- Ge_In-substituted γ-InSe (R3m) at an Ge fraction of 3.12% on the In site, 5.3×10²⁰ cm⁻³, no SOC, bulk layered, periodic neutral dopants at the undoped r2SCAN+rVV10 lattice constants, 3m site beside 3 Se and 1 In, upper half of the layer in z: TASK on r2SCAN+rVV10 geometries (remark: not checked against measurements; another form is close in energy, and other methods may prefer it) band velocity relative to the undoped band's (corrected for the array's band folding, conduction band, at the level that one electron per dopant would reach) 0.95, spectral weight kept by the unfolded band (conduction band, at the level that one electron per dopant would reach) 96 %, share of the band on Ge (conduction band, at the level that one electron per dopant would reach) 2.4 %, share of the band on the replaced atom before doping (conduction band, at the level that one electron per dopant would reach) 1.2 %
- Ga_Mg-doped MgZnO$_{2}$ (Pmc2_1, 3.12% of Mg sites, 6.6×10^20 cm^-3), ordered alloy, neutral dopants in a periodic supercell, undoped r2SCAN lattice parameters, without SOC: TASK on r2SCAN geometries (remark: not checked against measurements) band velocity relative to the undoped band's (corrected for the array's band folding, at the Fermi surface) 0.99, spectral weight kept by the unfolded band (at the Fermi surface) 92 %, share of the band on Ga (at the Fermi surface) 4.2 %, share of the band on the replaced atom before doping (at the Fermi surface) 0.3 %
- bulk GaSb (F-43m) in which 3.12% of the antimony sites are occupied by germanium (impurity density 5.5×10²⁰ cm⁻³), regular array of uncharged dopant atoms, r2SCAN+rVV10-optimized cell of the undoped host, spin-orbit effects omitted: LAK on r2SCAN geometries (remark: not checked against measurements) band velocity relative to the undoped band's (corrected for the array's band folding, at the Fermi surface) 1, spectral weight kept by the unfolded band (at the Fermi surface) 99 %, share of the band on Ge (at the Fermi surface) 2.4 %, share of the band on the replaced atom before doping (at the Fermi surface) 2.4 %
- bulk CdTe (F-43m) in which 6.25% of the tellurium sites are occupied by iodine (impurity density 9.0×10²⁰ cm⁻³), regular array of uncharged dopant atoms, r2SCAN+rVV10-optimized cell of the undoped host, spin-orbit effects omitted: r2SCAN (remark: not checked against measurements) band velocity relative to the undoped band's (corrected for the array's band folding, at the Fermi surface) 0.98, spectral weight kept by the unfolded band (at the Fermi surface) 97 %, share of the band on I (at the Fermi surface) 2.8 %, share of the band on the replaced atom before doping (at the Fermi surface) 2.8 %
- Br_S-doped cubic ZnS (F-43m) at 3.12% S-site occupancy (8.0×10^20 cm^-3), periodic dopants in charge state q = 0, undoped lattice parameters from r2SCAN, w/o SOC: TASK on r2SCAN geometries (remark: not checked against measurements) band velocity relative to the undoped band's (corrected for the array's band folding, at the Fermi surface) 1.01, spectral weight kept by the unfolded band (at the Fermi surface) 92 %, share of the band on Br (at the Fermi surface) 1.2 %, share of the band on the replaced atom before doping (at the Fermi surface) 1.7 %
- orthorhombic Pmc2₁ MgZnO$_{2}$ with In at 2.6×10²¹ cm⁻³ on 12.5% of Zn sites, ordered alloy, neutral dopants in a periodic supercell, undoped r2SCAN lattice parameters, without SOC: HSE06 on r2SCAN geometries (remark: not checked against measurements) band velocity relative to the undoped band's (corrected for the array's band folding, at the Fermi surface) 1.02, spectral weight kept by the unfolded band (at the Fermi surface) 75 %, share of the band on In (at the Fermi surface) 26 %, share of the band on the replaced atom before doping (at the Fermi surface) 3.9 %
- bulk GaSb (F-43m) in which 1.56% of the gallium sites are occupied by carbon (impurity density 2.7×10²⁰ cm⁻³), regular array of uncharged dopant atoms, r2SCAN+rVV10-optimized cell of the undoped host, spin-orbit effects omitted: TASK on r2SCAN geometries (remark: not checked against measurements) band velocity relative to the undoped band's (corrected for the array's band folding, conduction band, at the level that one electron per dopant would reach) 0.82, spectral weight kept by the unfolded band (conduction band, at the level that one electron per dopant would reach) 86 %, share of the band on C (conduction band, at the level that one electron per dopant would reach) 2.3 %, share of the band on the replaced atom before doping (conduction band, at the level that one electron per dopant would reach) 0.8 %
- AlSb (F-43m) with Cd on 6.25% of the Al sites (1.1×10²¹ cm⁻³), periodic array of neutral dopants, at the undoped r2SCAN+rVV10 lattice, no spin-orbit coupling: LAK on r2SCAN geometries (remark: not checked against measurements) band velocity relative to the undoped band's (corrected for the array's band folding, at the Fermi surface) 0.98, spectral weight kept by the unfolded band (at the Fermi surface) 71 %, share of the band on Cd (at the Fermi surface) 5.2 %, share of the band on the replaced atom before doping (at the Fermi surface) 1.0 %
- F-43m BAs with [Te_As] = 1.1×10²¹ cm⁻³ (3.12% of As sites), periodic dopants in charge state q = 0, undoped lattice parameters from r2SCAN, w/o SOC: TASK on r2SCAN geometries (remark: not checked against measurements) band velocity relative to the undoped band's (corrected for the array's band folding, at the Fermi surface) 0.99, spectral weight kept by the unfolded band (at the Fermi surface) 96 %, share of the band on Te (at the Fermi surface) 7.2 %, share of the band on the replaced atom before doping (at the Fermi surface) 1.8 %
- ZnO:Mn (P63mc, [Mn] = 1.2×10²¹ cm⁻³, 2.78% of Zn sites), periodic dopants in charge state q = 0, undoped lattice parameters from r2SCAN, w/o SOC: TASK on r2SCAN geometries (remark: not checked against measurements) band velocity relative to the undoped band's (corrected for the array's band folding, conduction band, at the level that one electron per dopant would reach) 1, spectral weight kept by the unfolded band (conduction band, at the level that one electron per dopant would reach) 99 %, share of the band on Mn (conduction band, at the level that one electron per dopant would reach) 0.9 %, share of the band on the replaced atom before doping (conduction band, at the level that one electron per dopant would reach) 1.2 %
- rutile GeO2 (P42/mnm) with Ti on 6.25% of the Ge sites (2.2×10²¹ cm⁻³), periodic array of neutral dopants, at the undoped r2SCAN lattice, no spin-orbit coupling: LAK on r2SCAN geometries (remark: not checked against measurements) band velocity relative to the undoped band's (corrected for the array's band folding, conduction band, at the level that one electron per dopant would reach) 0.99, spectral weight kept by the unfolded band (conduction band, at the level that one electron per dopant would reach) 89 %, share of the band on Ti (conduction band, at the level that one electron per dopant would reach) 2.6 %, share of the band on the replaced atom before doping (conduction band, at the level that one electron per dopant would reach) 3.4 %
- La-substituted In$_{2}$O$_{3}$ (Ia-3, 1.56% of In atoms replaced, dopant density 4.8×10²⁰ cm⁻³), neutral dopant in a periodic supercell, site coordinated by 6 O, undoped r2SCAN lattice parameters, site symmetry 2, without SOC: r2SCAN (remark: not checked against measurements; another form is close in energy, and other methods may prefer it) band velocity relative to the undoped band's (corrected for the array's band folding, conduction band, at the level that one electron per dopant would reach) 0.99, spectral weight kept by the unfolded band (conduction band, at the level that one electron per dopant would reach) 98 %, share of the band on La (conduction band, at the level that one electron per dopant would reach) 0.2 %, share of the band on the replaced atom before doping (conduction band, at the level that one electron per dopant would reach) 0.9 %
- GaAlAs2 (P-4m2) with C on 6.25% of the Al sites (6.8×10²⁰ cm⁻³), ordered alloy, periodic array of neutral dopants, at the undoped r2SCAN lattice, no spin-orbit coupling: r2SCAN (remark: not checked against measurements) band velocity relative to the undoped band's (corrected for the array's band folding, conduction band, at the level that one electron per dopant would reach) 0.90, spectral weight kept by the unfolded band (conduction band, at the level that one electron per dopant would reach) 81 %, share of the band on C (conduction band, at the level that one electron per dopant would reach) 5.0 %, share of the band on the replaced atom before doping (conduction band, at the level that one electron per dopant would reach) 0.9 %
- GaP (F-43m) with Al on 3.12% of the Ga sites (7.7×10²⁰ cm⁻³), periodic array of neutral dopants, at the undoped r2SCAN lattice, no spin-orbit coupling: HSE06 on r2SCAN geometries (remark: not checked against measurements) band velocity relative to the undoped band's (corrected for the array's band folding, conduction band, at the level that one electron per dopant would reach) 1, spectral weight kept by the unfolded band (conduction band, at the level that one electron per dopant would reach) 99 %, share of the band on Al (conduction band, at the level that one electron per dopant would reach) 1.2 %, share of the band on the replaced atom before doping (conduction band, at the level that one electron per dopant would reach) 1.9 %
- H-substituted cubic SrTiO$_{3}$ (Pm-3m) ([H] = 2.1×10²¹ cm⁻³, 4.17% of O sites), periodic dopants in charge state q = 0, undoped lattice parameters from r2SCAN, w/o SOC: LAK on r2SCAN geometries (remark: not checked against measurements) band velocity relative to the undoped band's (corrected for the array's band folding, at the Fermi surface) 0.80, spectral weight kept by the unfolded band (at the Fermi surface) 96 %, share of the band on H (at the Fermi surface) 0.0 %, share of the band on the replaced atom before doping (at the Fermi surface) 0.1 %
- Nb-doped α-Ga$_{2}$O$_{3}$ (R-3c) with 6.25% of the Ga sites substituted (2.6×10²¹ cm⁻³), periodic dopants in charge state q = 0, undoped lattice parameters from r2SCAN, w/o SOC: TASK on r2SCAN geometries (remark: not checked against measurements) band velocity relative to the undoped band's (corrected for the array's band folding, conduction band, at the level that one electron per dopant would reach) 0.86, spectral weight kept by the unfolded band (conduction band, at the level that one electron per dopant would reach) 77 %, share of the band on Nb (conduction band, at the level that one electron per dopant would reach) 12 %, share of the band on the replaced atom before doping (conduction band, at the level that one electron per dopant would reach) 3.3 %
- F-43m ZnSe with [Cl_Se] = 1.4×10²¹ cm⁻³ (6.25% of Se sites), periodic dopants in charge state q = 0, undoped lattice parameters from r2SCAN, w/o SOC: TASK on r2SCAN geometries (remark: not checked against measurements) band velocity relative to the undoped band's (corrected for the array's band folding, at the Fermi surface) 0.98, spectral weight kept by the unfolded band (at the Fermi surface) 89 %, share of the band on Cl (at the Fermi surface) 4.2 %, share of the band on the replaced atom before doping (at the Fermi surface) 2.7 %
- Si3Ge (P-4m2) with C on 1.04% of the Si sites (3.8×10²⁰ cm⁻³), ordered alloy, periodic array of neutral dopants, site beside 4 Si, at the undoped r2SCAN lattice, site symmetry -42m, no spin-orbit coupling: LAK on r2SCAN geometries (remark: not checked against measurements; another form is close in energy, and other methods may prefer it) band velocity relative to the undoped band's (corrected for the array's band folding, conduction band, at the level that one electron per dopant would reach) 1.02, spectral weight kept by the unfolded band (conduction band, at the level that one electron per dopant would reach) 96 %, share of the band on C (conduction band, at the level that one electron per dopant would reach) 0.1 %, share of the band on the replaced atom before doping (conduction band, at the level that one electron per dopant would reach) 0.4 %
- GaAlAs$_{2}$:Te (P-4m2, 6.25% of As sites, [Te] = 1.4×10²¹ cm⁻³), ordered alloy, neutral dopants in a periodic supercell, undoped r2SCAN lattice parameters, without SOC: TASK on r2SCAN geometries (remark: not checked against measurements) band velocity relative to the undoped band's (corrected for the array's band folding, at the Fermi surface) 1, spectral weight kept by the unfolded band (at the Fermi surface) 98 %, share of the band on Te (at the Fermi surface) 4.2 %, share of the band on the replaced atom before doping (at the Fermi surface) 2.5 %
- F-43m BAs with [S_As] = 2.3×10²¹ cm⁻³ (6.25% of As sites), periodic dopants in charge state q = 0, undoped lattice parameters from r2SCAN, w/o SOC: r2SCAN (remark: not checked against measurements) band velocity relative to the undoped band's (corrected for the array's band folding, at the Fermi surface) 0.97, spectral weight kept by the unfolded band (at the Fermi surface) 91 %, share of the band on S (at the Fermi surface) 8.7 %, share of the band on the replaced atom before doping (at the Fermi surface) 3.4 %
- antimony-doped anatase TiO$_{2}$ (I41/amd), 3.12% Ti-site substitution, 9.1×10²⁰ cm⁻³, periodic dopants in charge state q = 0, undoped lattice parameters from r2SCAN, w/o SOC: LAK on r2SCAN geometries (remark: not checked against measurements) band velocity relative to the undoped band's (corrected for the array's band folding, at the Fermi surface) 0.96, spectral weight kept by the unfolded band (at the Fermi surface) 94 %, share of the band on Sb (at the Fermi surface) 0.1 %, share of the band on the replaced atom before doping (at the Fermi surface) 3.0 %
- GaAs (F-43m) with Zr on 1.56% of the Ga sites (3.4×10²⁰ cm⁻³), periodic array of neutral dopants, at the undoped r2SCAN lattice, no spin-orbit coupling: r2SCAN (remark: not checked against measurements; dopant states pin the Fermi level, so the carrier count is an estimate) band velocity relative to the undoped band's (corrected for the array's band folding, conduction band, at the level that one electron per dopant would reach) 0.93, spectral weight kept by the unfolded band (conduction band, at the level that one electron per dopant would reach) 91 %, share of the band on Zr (conduction band, at the level that one electron per dopant would reach) 4.7 %, share of the band on the replaced atom before doping (conduction band, at the level that one electron per dopant would reach) 0.9 %
- AlN (P63mc) with Sb on 2.78% of the N sites (1.3×10²¹ cm⁻³), periodic array of neutral dopants, at the undoped r2SCAN lattice, no spin-orbit coupling: HSE06 on r2SCAN geometries (remark: not checked against measurements) band velocity relative to the undoped band's (corrected for the array's band folding, conduction band, at the level that one electron per dopant would reach) 0.87, spectral weight kept by the unfolded band (conduction band, at the level that one electron per dopant would reach) 57 %, share of the band on Sb (conduction band, at the level that one electron per dopant would reach) 1.7 %, share of the band on the replaced atom before doping (conduction band, at the level that one electron per dopant would reach) 0.8 %
- La_Sr-doped cubic SrTiO$_{3}$ (Pm-3m) at 3.7% Sr-site occupancy (6.2×10^20 cm^-3), periodic dopants in charge state q = 0, undoped lattice parameters from r2SCAN, w/o SOC: r2SCAN (remark: not checked against measurements; forms that distort the whole host were lower) band velocity relative to the undoped band's (corrected for the array's band folding, at the Fermi surface) 0.98, spectral weight kept by the unfolded band (at the Fermi surface) 99 %, share of the band on La (at the Fermi surface) 0.2 %, share of the band on the replaced atom before doping (at the Fermi surface) 0.1 %